With r²SCAN+rVV10, we obtain for oxygen vacancy (V_O) close to the interface between amorphous HfO2 and amorphous InGaZn4O7 (0.6 Å into the amorphous InGaZn4O7 from interface 1, total charge 0, reaction: the O vacancy + H2 → 2 H on its cations) (remark: one path at one site in one model; the H2 is bound to the site; the reactants have a lower arrangement; not checked against measurements) an Ea,fwd of 0.04 eV.
With optB88-vdW//r²SCAN+rVV10, we obtain for the reaction [C2H5O]* + Hf(NMe2)4 → NMe2* + [C2H5O]Hf(NMe2)3 (Hf(NMe2)4 = tetrakis(dimethylamido)hafnium) at a full inhibitor layer of ethanol (bound by EtOH → C2H5O* + ½ H2; 6.7 per nm²) on W(110) (clean surface) (slab cell with a surface area of 1.48 nm²) (remark: not checked against measurements) a reaction energy to the adsorbed products, relative to the separated reactants of 0.06 eV.
Calculations on the Ruddlesden-Popper phase Sr2ZrO4 ((001)-oriented film under +2% biaxial strain, space group P42/ncm) with HSE06 on r²SCAN+rVV10 geometries (remark: not checked against measurements) yield a calculated electronic band gap of 4.78 eV.
With PBEsol (partly with r²SCAN force constants) + T-matrix and Boltzmann transport, we obtain for vanadium incorporated on the C sublattice in 4H-SiC (space group No. 186) (4H phase, k site of the C sublattice, net charge +3, off-center relaxation of V to a vacancy–interstitial-type geometry, N_def = 1 x 10^20 cm^-3, no phonon scattering by free electrons or holes, RTA solution at T = 300 K) (remark: the same calculation in r2SCAN missed its lab check on dopants that give free carriers; the defect's scattering is probably a little low; from a small supercell, whose images affect the defect strongly) a phonon frequency f_50 at 50% of the accumulated κph of 2.0 THz and a phonon mean free path at 50% cumulative thermal conductivity of 1700 nm.
With RPBE//rev-vdW-DF2, we obtain for the reaction Ir(CH2CHCH2)(CO)3* → Ir(CO)3* + CH2CHCH2* on Ir(111) (remark: this method puts whole depositions too far uphill; a bond is so stretched that an adsorbate may be little more than its pieces; a ligand is bound by another atom than usual) a surface reaction energy ΔE, each adsorbate in its own cell of -0.68 eV.
Calculations on the reaction B-C + H2O → B-OH + H-C of one molecule with one B-C bond in SiBCN glass (H atomic fraction 8%, model stoichiometry Si28B24N54C8H10) (at one 1.55 Å bond picked as typical, with the attacked B bonded to 2 N and 1 C, and the leaving C to 2 B and 2 Si at angles of 99°, 111° and 118° to the bond, at the transition state) with r²SCAN+rVV10 (remark: the glass is a bond-switching model) yield an imaginary vibrational frequency with the remaining glass atoms frozen of 1054 1/cm, a B–C distance (attacked atom to leaving atom) of 1.84 Å, a distance between the attacked B and the O of the molecule of 1.55 Å, a distance between the O of the molecule and the transferred H of 1.35 Å and a distance of the transferred hydrogen atom from the leaving carbon atom of 1.31 Å.
With r²SCAN with HSE06 band edges, we obtain for interstitial Ru (Ru_i) in zincblende AlAs (remark: a lower state may be missing) an E_ZPL (electron capture, initial charge +1) of 1.05 eV, a dFC (electron capture, initial charge state +1) of 0.22 eV, a mean phonon energy ħω for electron capture at q = +1 of 32 meV, a S (Huang–Rhys, lower bound) for e⁻ capture at q = +1 of 7.0, a classical barrier for nonradiative electron capture in the +1 charge state of 0.76 eV and a full width at half maximum of the emission band at room temperature for electron capture at charge +1 of 0.27 eV.
Calculations on RuO4 adsorbed on H-terminated Si(100)-(2×1), one H per surface dimer atom (slab cell with a surface area of 1.18 nm²) with r²SCAN+rVV10 (remark: a lower, reacted state exists; an electron probably moves on adsorption) yield a shift in the slab cell's dipole moment caused by adsorption (positive end towards vacuum counted as positive) of -0.29 e Å, a ΔZPE for adsorption of 0.00 eV and an entropy of adsorption in the harmonic approximation at 250 °C and 1 bar of -136 J/(mol K).
With B2GP-PLYP-D3(BJ)//ωB97X-D3(BJ), we obtain for H-atom loss on electron ionization of gaseous CF3CH2OCF2CHF2 (products: CHF2CF2OCHCF3⁺ + H + 2 e⁻) (parent molecule: 1,1,2,2-tetrafluoroethyl 2,2,2-trifluoroethyl ether) (remark: this method's mean absolute error is over its lab check's limit) an Eth (thermochemical, 0 K) of 12.55 eV.
With r²SCAN-D4//PBE0-D3(BJ), we obtain for the gas-phase reaction Si(nPr)Cl3 + NH3 → SiCl3(NH2) + C3H8 (remark: not checked against measurements; the barrier from the reactants' complex may be much higher) a Δ‡H (one step, 298 K, from separated reactants) of 191.2 kJ mol⁻¹.
Calculations on the CH2NH2* → CH2* + NH2* step on the Al-terminated (110) facet of γ-TiAl with RPBE//rev-vdW-DF2 (remark: not checked against measurements) yield a surface reaction energy ΔE, each adsorbate in its own cell of -0.81 eV.
Calculations on an O vacancy with added N near the interface of orthorhombic Hf0.5Zr0.5O2(100) on amorphous SiO2 (0.3 Å deep in the o-phase Hf0.5Zr0.5O2, relative to interface 1) with HISS (remark: one site in one model; includes a wider rearrangement of the stack; not checked against measurements) yield a binding energy with respect to atomic N (positive = exothermic binding), q = +2 → +2 of 1.58 eV and a binding energy with respect to atomic N (positive = exothermic binding), q = +1 → +1 of 4.24 eV.